r2SCAN+rVV10 with HSE06 band edges gives I-42d CuGaS2(103) on I-42d CuBSe2(103) (remark: not checked against measurements) a valence offset (film less substrate) of -0.49 eV and a conduction offset (film less substrate) of -0.66 eV.